| Formula | Space group | Theory | Result |
|---|---|---|---|
| KTlB2Cl8 | R-3 | r²SCAN+rVV10 | principal EFG component V_zz at the K site -0.08 ×10²¹ V/m²; EFG asymmetry parameter η at the K site 0.00; abs(C_Q) for K 0.116 MHz; highest-frequency K NQR line 0.058 MHz; principal EFG component V_zz at the Tl site -5.34 ×10²¹ V/m²; EFG asymmetry parameter η at the Tl site 0.00 |
| hexagonal Zr6AlSn2 | P-62m, hexagonal | r2SCAN meta-GGA | principal EFG component V_zz at the Al site -1.21 ×10²¹ V/m²; EFG asymmetry parameter η at the Al site 0.00; abs(C_Q) for Al 4.28 MHz; highest-frequency Al NQR line 1.28 MHz; principal EFG component V_zz at the Sn site 11.6 ×10²¹ V/m²; EFG asymmetry parameter η at the Sn site 0.00 |
| orthorhombic Au4BrCl3 | Cmm2, orthorhombic | r²SCAN+rVV10 | principal EFG component V_zz at the Br site -41.1 ×10²¹ V/m²; EFG asymmetry parameter η at the Br site 0.62; abs(C_Q) for Br 307 MHz; highest-frequency Br NQR line 163 MHz |
| tetragonal Ba2Zn4In3Ga | P-4m2, tetragonal | r2SCAN meta-GGA | principal EFG component V_zz at the Ba site 3.45 ×10²¹ V/m²; EFG asymmetry parameter η at the Ba site 0.16; abs(C_Q) for Ba 19.7 MHz; highest-frequency Ba NQR line 9.88 MHz; principal EFG component V_zz at the Ga site -4.83 ×10²¹ V/m²; EFG asymmetry parameter η at the Ga site 0.00 |
| thiospinel iron thioindate | - | r2SCAN meta-GGA | principal EFG component V_zz at the Fe site 16.7 ×10²¹ V/m²; EFG asymmetry parameter η at the Fe site 0.00; principal EFG component V_zz at the In site 2.03 ×10²¹ V/m²; EFG asymmetry parameter η at the In site 0.16; abs(C_Q) for In 37.9 MHz; highest-frequency In NQR line 6.30 MHz |
| monoclinic Sc4Sb2AsTe | P2/m, monoclinic | r2SCAN meta-GGA | principal EFG component V_zz at the As site -0.51 ×10²¹ V/m²; EFG asymmetry parameter η at the As site 0.03; abs(C_Q) for As 3.81 MHz; highest-frequency As NQR line 1.91 MHz; principal EFG component V_zz at the Te site -2.29 ×10²¹ V/m²; EFG asymmetry parameter η at the Te site 0.37 |
| monoclinic Pd8AgTe2 | C2/m, monoclinic | r2SCAN meta-GGA | principal EFG component V_zz at the Ag site -1.38 ×10²¹ V/m²; EFG asymmetry parameter η at the Ag site 0.76; principal EFG component V_zz at the Te site -7.61 ×10²¹ V/m²; EFG asymmetry parameter η at the Te site 0.84 |
| KRe2O4F7 | P2/c | r²SCAN+rVV10 | principal EFG component V_zz at the K site 0.39 ×10²¹ V/m²; EFG asymmetry parameter η at the K site 0.33; abs(C_Q) for K 0.568 MHz; highest-frequency K NQR line 0.289 MHz; principal EFG component V_zz at the Re site -33.4 ×10²¹ V/m²; EFG asymmetry parameter η at the Re site 0.25 |
| Ba2Mn2AlF11 | P32 | r²SCAN+U | principal EFG component V_zz at the Al site 1.49 ×10²¹ V/m²; EFG asymmetry parameter η at the Al site 0.39; abs(C_Q) for Al 5.27 MHz; highest-frequency Al NQR line 1.54 MHz |
| Cd4TeSe3 | R3m | r²SCAN+rVV10 | principal EFG component V_zz at the Te site 9.76 ×10²¹ V/m²; EFG asymmetry parameter η at the Te site 0.00 |
| orthorhombic Ba3Pd2P2 | Immm, orthorhombic | r²SCAN+rVV10 | principal EFG component V_zz at the P site -3.52 ×10²¹ V/m²; EFG asymmetry parameter η at the P site 0.85 |
| monoclinic TlInGaBr3 | P21/m, monoclinic | r²SCAN+rVV10 | principal EFG component V_zz at the Ga site 2.59 ×10²¹ V/m²; EFG asymmetry parameter η at the Ga site 0.88; abs(C_Q) for Ga 10.7 MHz; highest-frequency Ga NQR line 6.01 MHz |
| orthorhombic RbTlPdBr4 | Pmmm, orthorhombic | r²SCAN+rVV10 | principal EFG component V_zz at the Rb site 1.15 ×10²¹ V/m²; EFG asymmetry parameter η at the Rb site 0.12; abs(C_Q) for Rb 3.70 MHz; highest-frequency Rb NQR line 1.86 MHz; principal EFG component V_zz at the Tl site -3.70 ×10²¹ V/m²; EFG asymmetry parameter η at the Tl site 0.60 |
| orthorhombic YMnInTe3 | Pnma, orthorhombic | r²SCAN+rVV10 | principal EFG component V_zz at the Y site 2.67 ×10²¹ V/m²; EFG asymmetry parameter η at the Y site 0.12; principal EFG component V_zz at the Mn site -1.83 ×10²¹ V/m²; EFG asymmetry parameter η at the Mn site 0.30; abs(C_Q) for Mn 14.6 MHz; highest-frequency Mn NQR line 4.30 MHz |
| tetragonal VRh6Zn | P4/mmm, tetragonal | r2SCAN meta-GGA | principal EFG component V_zz at the V site 0.09 ×10²¹ V/m²; EFG asymmetry parameter η at the V site 0.00; abs(C_Q) for V 0.112 MHz; highest-frequency V NQR line 0.024 MHz; principal EFG component V_zz at the Zn site 1.09 ×10²¹ V/m²; EFG asymmetry parameter η at the Zn site 0.00 |
| trigonal LiBaLaCl6 | P-31c, trigonal | r²SCAN+rVV10 | principal EFG component V_zz at the Li site -0.021 ×10²¹ V/m²; EFG asymmetry parameter η at the Li site 0.00; abs(C_Q) for Li 0.020 MHz; highest-frequency Li NQR line 0.010 MHz; principal EFG component V_zz at the Ba site -0.59 ×10²¹ V/m²; EFG asymmetry parameter η at the Ba site 0.00 |
| BaGaO(BO3) | Pccn | r2SCAN meta-GGA | principal EFG component V_zz at the Ba site -5.98 ×10²¹ V/m²; EFG asymmetry parameter η at the Ba site 0.85; abs(C_Q) for Ba 34.2 MHz; highest-frequency Ba NQR line 19.0 MHz; principal EFG component V_zz at the Ga site -2.89 ×10²¹ V/m²; EFG asymmetry parameter η at the Ga site 0.56 |
| rhombohedral Zn4Ga2Al | R-3m, rhombohedral | r2SCAN meta-GGA | principal EFG component V_zz at the Ga site -1.45 ×10²¹ V/m²; EFG asymmetry parameter η at the Ga site 0.00; abs(C_Q) for Ga 5.98 MHz; highest-frequency Ga NQR line 2.99 MHz; principal EFG component V_zz at the Al site 0.59 ×10²¹ V/m²; EFG asymmetry parameter η at the Al site 0.00 |
| orthorhombic Sr3AuZn | Pmmn, orthorhombic | r2SCAN meta-GGA | principal EFG component V_zz at the Zn site 2.84 ×10²¹ V/m²; EFG asymmetry parameter η at the Zn site 0.59; abs(C_Q) for Zn 8.39 MHz; highest-frequency Zn NQR line 2.37 MHz |
| orthorhombic Ba2Au6AlGe | Immm, orthorhombic | r2SCAN meta-GGA | principal EFG component V_zz at the Ba site -0.95 ×10²¹ V/m²; EFG asymmetry parameter η at the Ba site 0.04; abs(C_Q) for Ba 5.42 MHz; highest-frequency Ba NQR line 2.71 MHz; principal EFG component V_zz at the Al site -1.54 ×10²¹ V/m²; EFG asymmetry parameter η at the Al site 0.54 |
| hexagonal Sc3Pd3Ge2Si | P-62m, hexagonal | r2SCAN meta-GGA | principal EFG component V_zz at the Sc site -0.58 ×10²¹ V/m²; EFG asymmetry parameter η at the Sc site 0.71; abs(C_Q) for Sc 3.11 MHz; highest-frequency Sc NQR line 0.631 MHz; principal EFG component V_zz at the Pd site 2.97 ×10²¹ V/m²; EFG asymmetry parameter η at the Pd site 0.54 |
| monoclinic Cs2Sn3Br8 | C2/m, monoclinic | r²SCAN+rVV10 | principal EFG component V_zz at the Cs site 4.58 ×10²¹ V/m²; EFG asymmetry parameter η at the Cs site 0.90; abs(C_Q) for Cs 0.380 MHz; highest-frequency Cs NQR line 0.074 MHz |
| (NH4)3Zr2(SO4)F9·2H2O | C2/m | r²SCAN+rVV10 | principal EFG component V_zz at the Zr site -4.77 ×10²¹ V/m²; EFG asymmetry parameter η at the Zr site 0.64; abs(C_Q) for Zr 20.3 MHz; highest-frequency Zr NQR line 5.71 MHz; principal EFG component V_zz at the S site 0.64 ×10²¹ V/m²; EFG asymmetry parameter η at the S site 0.63 |
| orthorhombic Cd(BrO3)2·2H2O | P212121, orthorhombic | r²SCAN+rVV10 | principal EFG component V_zz at the Cd site -3.97 ×10²¹ V/m²; EFG asymmetry parameter η at the Cd site 0.77 |